formula	symmetry	system	method	remark	work function [eV]
CaPdCuGa$_{2}$(100)	I-4m2	8.5-Å-thick slab	r2SCAN meta-GGA	-	3.85
Mn$_{2}$FeGe(110)	F-43m	4.0-Å-thick slab	r2SCAN meta-GGA	doubtful	4.05
Ti$_{3}$Zn$_{2}$O	-	(001) slab, slab thickness of about 8 Å, indexed in the ordered cell, Ti atoms nearest the surface replaced with Cr	HSE06 hybrid DFT	doubtful	4.01
V$_{3}$Ga$_{2}$	-	(100) slab, approximately 10 Å thick	r2SCAN meta-GGA	-	4.43
Ca$_{3}$Ga$_{2}$Ge$_{2}$(010)	Immm	6.7-Å-thick slab	HSE06 hybrid DFT	-	3.53
TiAuAl(11-20)	P-6m2	6.5-Å-thick slab	MS-B86bl	-	4.38
La$_{4}$PdAg$_{3}$(110)	P4/mmm	13.2-Å-thick slab	AM05	-	2.05
LaAl$_{2}$C$_{2}$(10-11)	P-3m1	11.0-Å-thick slab	r2SCAN meta-GGA	-	2.32